Calculated properties

| formula | symmetry | method | remark | result |
|---|---|---|---|---|
| CaMn₂Co₅ | P3̄m1, No. 164 | r2SCAN meta-GGA | the magnetic order is undecided | maximum on-site magnetic moment 3.49 μB; magnetization 0.00 T; magnitude of the spin polarization at the Fermi level 0.00 %; energy by which FM order is favored over the best competing order -1 meV per magnetic atom |
| CoMoF7 | P-3 | r2SCAN+U+rVV10 | - | maximum on-site magnetic moment 2.65 μB; magnetization 0.00 T |
| ZrRuO₄ | P2₁2₁2, No. 18 | r2SCAN meta-GGA | - | maximum on-site magnetic moment 1.09 μB; magnetization 0.00 T; energy by which FM order is favored over the best competing order -5 meV per magnetic atom |
| Fe₄Ti₃O₁₂ | P1, No. 1 | r2SCAN+U | - | maximum on-site magnetic moment 3.78 μB; magnetization 0.00 T; energy by which FM order is favored over the best competing order -199 meV per magnetic atom |
| GaVO₃ | C2/c, No. 15 | r2SCAN+U | - | maximum on-site magnetic moment 1.54 μB; magnetization 0.00 T; energy by which FM order is favored over the best competing order -22.5 meV per magnetic atom |
| FeScGeSe₅ | P1̄, No. 2 | r2SCAN+rVV10 | - | maximum on-site magnetic moment 3.50 μB; magnetization 0.00 T; energy by which FM order is favored over the best competing order -101 meV per magnetic atom |
| Sc₂VTe₅ | P1̄, No. 2 | r2SCAN+rVV10 | the magnetic order is undecided | maximum on-site magnetic moment 1.83 μB; magnetization 0.00 T; magnitude of the spin polarization at the Fermi level 0.00 %; energy by which FM order is favored over the best competing order 0.0 meV per magnetic atom |
| BeMn₂F₆ | Pnma, No. 62 | r2SCAN+U | - | maximum on-site magnetic moment 4.26 μB; magnetization 0.00 T; energy by which FM order is favored over the best competing order -7 meV per magnetic atom |
| BiVTcO6 | P1 | HSE06 hybrid DFT | - | maximum on-site magnetic moment 1.48 μB; magnetization 0.26 T |
| Ga₃VO₆ | F222, No. 22 | r2SCAN+U | - | maximum on-site magnetic moment 1.50 μB; magnetization 0.00 T; energy by which FM order is favored over the best competing order -59 meV per magnetic atom |
| Na4CdFe2SnO8 | C2/m | r2SCAN meta-GGA | - | maximum on-site magnetic moment 3.91 μB; magnetization 0.00 T; energy by which FM order is favored over the best competing order -25 meV per magnetic atom |
| Ti₁₅CrGa₈ | P6̄m2, No. 187 | r2SCAN meta-GGA | - | maximum on-site magnetic moment 2.99 μB; magnetization 0.05 T; magnitude of the spin polarization at the Fermi level 8 %; energy by which FM order is favored over the best competing order 99 meV per magnetic atom |
| NiPd₅ | C2/m, No. 12 | r2SCAN meta-GGA | - | maximum on-site magnetic moment 1.26 μB; magnetization 0.35 T; magnitude of the spin polarization at the Fermi level 64 %; energy by which FM order is favored over the best competing order 54 meV per magnetic atom |
| BiCr₂O₅ | P2₁2₁2₁, No. 19 | r2SCAN meta-GGA | the magnetic order is undecided | maximum on-site magnetic moment 2.35 μB; magnetization 0.00 T; energy by which FM order is favored over the best competing order -7 meV per magnetic atom |
| Ir₂AsO₅ | C2/m, No. 12 | r2SCAN+rVV10 | the magnetic order is undecided | maximum on-site magnetic moment 0.28 μB; magnetization 0.11 T; magnitude of the spin polarization at the Fermi level 21 %; energy by which FM order is favored over the best competing order 0.0 meV per magnetic atom |
| cobalt diselenide | Pbca, No. 61 | r2SCAN meta-GGA | - | maximum on-site magnetic moment 1.12 μB; magnetization 0.23 T; magnitude of the spin polarization at the Fermi level 100 %; energy by which FM order is favored over the best competing order 32 meV per magnetic atom |